Simulation summary

compound & system & theory & remark & estimated kinetic energy remaining in the outward motion of Cl once free of the surface, given a recoil of 6.139 eV [eV] & estimated kinetic energy remaining in the outward motion of Cl once free of the surface, given a recoil of 9.229 eV [eV] \\
\hline
Si(111):Cl (1 Cl on each outermost Si) & recoil ejection of Cl from the surface, kick 50° from the outward normal at a random open azimuth to the Cl atom, which has 1 Cl-Si bond to the surface and is outermost, 1.15 nm² cell at 0 K & r2SCAN molecular dynamics & not checked against measurements & 0.08 & 1.89 \\